First-principles data

r2SCAN+rVV10 run on rhombohedral BaBiCaI (R-3m) finished: area-normalized exfoliation energy = 12.2 meV Å⁻², exfoliation energy per atom = 37 meV per atom, ionisation energy of the monolayer = 5.51 eV
DFT (r2SCAN) run on orthorhombic AlPdY (Pnma), (101) surface plane, terminated by YPd over Y finished: mean of the two principal surface stresses (tension positive) = 1.8 N/m
DD-RSH-CAM run on Mg3MoN4 (Pmn21), interstitial H finished: (+/0) charge transition level above the VBM = 3.48 eV, donor ionization energy (+/0) = 1.63 eV, acceptor ionization energy (0/-) = 3.64 eV, (0/-) charge transition level below the CBM = 1.47 eV
r2SCAN+U run on rhombohedral F6MnW (R-3), (01-12) surface plane, terminated by F over 2 F finished: sphere-integrated magnetisation of the outermost tungsten atoms = 0.84 Bohr magnetons, sphere-integrated magnetisation of the outermost manganese atoms = 4.16 Bohr magnetons
r2SCAN with HSE06 band edges run on tetragonal lanthanum orthovanadate (I41/amd), point defect N(O), at the defect's most favorable μ limit finished: formation energy (EF = Eg/2) = 2.87 eV
r2SCAN with HSE06 band edges run on CaNb2O4 (Pbcm), interstitial H, in the growth that favours it most finished: formation energy E_f of the defect with charge +1 for a Fermi level at the top of the valence band = 1.71 eV, formation energy E_f of the defect with charge -1 for a Fermi level at the top of the valence band = 3.05 eV
DFT (r2SCAN) run on orthorhombic O8SnTi3 (Immm), (011) surface plane, terminated by 2 O over 2 Ti and, on the other side, terminated by 2 O over TiSn finished: mean surface energy γ = 1.01 J/m2, mean tensile surface stress averaged over in-plane directions = 0.2 N/m
DFT (r2SCAN) run on orthorhombic BaCu2Ge2O7 (Pnma), (100) surface plane, terminated by O over BaGe2, 2 O and 4 O, from the bulk band edges finished: electron affinity χ = 3.4 eV
DD-RSH-CAM run on orthorhombic cesium fluoroborate (CsBF4) (Pnma), point defect V(F), on the 4c site with fractional coordinates (0.4, 0.25, 0.84) finished: (+/0) charge transition level above the VBM = 10.99 eV, donor ionization energy (+/0) = 3.93 eV, acceptor ionization energy (0/-) = 12.73 eV, (0/-) charge transition level below the CBM = 2.19 eV
DFT (r2SCAN) run on B2 FeRh (Pm-3m), (110) surface, ending in FeRh over FeRh finished: sphere-integrated magnetisation of the outermost iron atoms = 3.47 Bohr magnetons, sphere-integrated magnetisation of the outermost rhodium atoms = 0.99 Bohr magnetons
DFT (r2SCAN) run on tetragonal Al2Pd5Y (I4/mmm), single molybdenum impurity atom (remark: it replaces Y; with a chemical potential of -2.23 eV for the replaced atom) finished: E_sol relative to the pure solute element = 1.84 eV
r2SCAN with HSE06 band edges run on tetragonal AgKO (I4/mmm), point defect K(i) finished: (+/0) charge transition level above the VBM = 2.93 eV, donor ionization energy (+/0) = 0.00 eV
DFT (r2SCAN) run on tetragonal As4Ga2SiZn (I-42m), (101) surface plane, terminated by a half layer of Zn over As finished: surface relaxation Δz of the outer Zn atoms (relative to the slab center, outward positive) = -0.84 Å
r2SCAN+rVV10 with HSE06 band edges run on triclinic GePRb3Se7 (P-1), point defect Cl(Se), 2i, frac. coords. 0.47 0.48 0.7, growth conditions minimizing the defect's E_form finished: formation energy (EF = Eg/2) = 1.07 eV
DFT (r2SCAN) run on corundum (aluminium oxide), C(Al)-Ge(Al) (remark: C_Al–Ge_Al(-2) has rearranged away from the named sites; the host may rearrange around C_Al–Ge_Al(-2); C_Al–Ge_Al(-3) has rearranged away from the named sites; the host may rearrange around C_Al–Ge_Al(-3)) finished: (2-/3-) charge transition level above the VBM = 5.28 eV
r2SCAN+U run on Sr2CoNbO6 (Fm-3m), (111) surface, ending in half a plane of Co over SrO3, from the bulk band edges finished: electron affinity χ = 2.7 eV
DFT (r2SCAN) run on DyZn5 (P6/mmm), (10-11) surface, ending in Zn over Zn and DyZn2 finished: vacuum work function = 4.4 eV
DFT (r2SCAN) run on orthorhombic N8Si5Sr2 (Pmn21), neutral point defect V(Si), 4b site (0.25, 0.67, 0.19), under Si-rich conditions finished: change in net magnetic moment = 0.0 Bohr magnetons
hybrid DFT (HSE06) run on rhombohedral Au3CuTe2 (R-3m), (0001) surface plane, terminated by a half layer of Cu over Te, from the bulk band edges finished: ionisation energy = 5.3 eV
DFT (r2SCAN) run on β′-AgZn, (111) surface plane, terminated by a half layer of Zn over Ag finished: vacuum work function = 4.3 eV
RPA+ on HSE06's orbitals run on GeSi, Fe(i) diffusion, ordered zinc-blende, charge state +1, unpaired electrons: 3 (remark: The search reached its limit of time before it had tried every likely hop, so a lower path is likelier than usual) finished: migration energy for three-dimensional diffusion = 0.59 eV
r2SCAN+rVV10 with HSE06 band edges run on cubic AlGa3Sb4 (P-43m), point defect Sb(i), at the defect's most favorable μ limit finished: formation energy E_f of the defect with charge +3 for a Fermi level at the top of the valence band = 3.16 eV, formation energy E_f of the defect with charge +2 for a Fermi level at the top of the valence band = 3.34 eV, formation energy E_f of the defect with charge +1 for a Fermi level at the top of the valence band = 2.95 eV, formation energy E_f of the defect with charge 0 for a Fermi level at the top of the valence band = 3.35 eV, formation energy E_f of the defect with charge -1 for a Fermi level at the top of the valence band = 3.99 eV, formation energy E_f of the defect with charge -2 for a Fermi level at the top of the valence band = 5.34 eV
r2SCAN+rVV10 run on (NH4)2PaF7 (P21/c), (10-1) surface, ending in F over F finished: filled surface-state position with respect to the VB maximum = 0.19 eV, mean of the two principal surface stresses (tension positive) = 0.4 N/m
r2SCAN with HSE06 band edges run on CuAlSeS (I212121), N on Se's site, in the growth that favours it most (remark: further charges may be stable) finished: formation energy (EF = Eg/2) = 1.50 eV
hybrid DFT (HSE06) run on monoclinic barium bismuth oxide (C2/m), (001) surface plane, terminated by a half layer of Bi over 2 O, from the bulk band edges finished: ionisation energy = 3.8 eV
DFT (r2SCAN) run on rhombohedral La6MoO12 (R-3), (21-31) surface plane, terminated by O over O and 2 O finished: surface energy σ = 0.7 J/m2
DFT (r2SCAN) run on PrCo2In (Pmma), (100) surface, ending in PrCoIn over Co finished: vacuum work function = 3.4 eV
r2SCAN+rVV10 with HSE06 band edges run on tetragonal Ag2BeSe4Sn (I-42m), point defect Sn(Ag), at the defect's most favorable μ limit (remark: further charges may be stable) finished: formation energy E_f of the defect with charge +1 for a Fermi level at the top of the valence band = 1.16 eV
DFT (r2SCAN) run on Sc2Cr4Al3C3 (C2/c), (20-1) surface, ending in C over Cr, Cr, C and Sc and, on the other side, ending in Cr over Cr, C and Sc finished: mean surface energy γ = 2.36 J/m2, mean tensile surface stress averaged over in-plane directions = 0.7 N/m
DFT (r2SCAN) run on YOF (Pnma), (101) surface, ending in F over F, from the bulk band edges finished: ionisation energy = 7.1 eV
DFT (r2SCAN) run on hexagonal Al2NiZr6 (P-62m), (10-10) surface plane, terminated by Zr over Al finished: mean of the two principal surface stresses (tension positive) = 2.0 N/m
DFT (r2SCAN) run on phi-AgIn2 (I4/mcm), (110) surface, ending in In over 2 Ag finished: vacuum work function = 4.1 eV